DFT results

According to vdW-DF-C09, ordered NaMgAs0.5P0.5 [P-4m2] (remark: doubtful: it includes the strain energy of another functional's geometry) has a formation energy from the elements of -0.57 eV atom⁻¹. According to hybrid DFT (HSE06), Cd5ZnSTe5 [Pmm2] has a formation energy from the elements of -0.60 eV atom⁻¹. At the DFT-LDA level, CrFe2ZnN [P4/mmm] (remark: doubtful: it includes the strain energy of another functional's geometry) shows a formation energy from the elements of -0.42 eV atom⁻¹. According to DFT (r2SCAN), SrNi2Pb2 [I4/mmm] has a formation energy from the elements of -0.19 eV atom⁻¹. At the hybrid DFT (HSE06) level, Cs2PdIClBr2 [Pm] shows a formation energy from the elements of -1.43 eV atom⁻¹. According to DFT (r2SCAN), W4PdGaS8 [F-43m] has a formation energy from the elements of -0.62 eV atom⁻¹. At the DFT-LDA level, Co4RhNi [P-6m2] shows a formation energy from the elements of 0.06 eV atom⁻¹. According to r2SCAN+D3(BJ)-ATM, C10H8Cl2AuI2N2 [P-1] has a formation energy from the elements of -0.07 eV atom⁻¹. According to revTPSS, Cs2TcF6 [P-3m1] (remark: doubtful: it includes the strain energy of another functional's geometry) has a formation energy from the elements of -2.38 eV atom⁻¹. According to DFT (r2SCAN), Ni4RhAl5 [P4/mmm] has a formation energy from the elements of -0.78 eV atom⁻¹. At the PET-MAD-S 1.6 (machine-learned potential) level, BeAg2GeS4 [I-42m] shows a formation energy from the elements of -0.52 eV atom⁻¹. At the hybrid DFT (HSE06) level, AuCdSb [P2_13] (remark: doubtful: it includes the strain energy of another functional's geometry) shows a formation energy from the elements of 0.00 eV atom⁻¹. At the SevenNet-l3i5 (machine-learned potential) level, Fe7Cu [Fm-3m] shows a formation energy from the elements of 0.07 eV atom⁻¹. According to DFT (PBEsol), Zn3GeS4 [Pmm2] has a formation energy from the elements of -0.57 eV atom⁻¹. At the hybrid DFT (HSE06) level, ZnGe2O5 [C2/c] (remark: doubtful: it includes the strain energy of another functional's geometry) shows a formation energy from the elements of -1.69 eV atom⁻¹. According to PET-OMAD-S (machine-learned potential), Mg2Sc2Pd3Pt9 [Cm] (Cm atomic arrangement with 33% mixed pairs) has a formation energy from the elements of -0.78 eV atom⁻¹.